DFT results

We ran SevenNet-l3i5 (machine-learned potential) on Zr2Nb2WRe (C2/m, #12) and found that its lowest zone-centre optic mode frequency (negative when imaginary) is 80.57 cm^-1.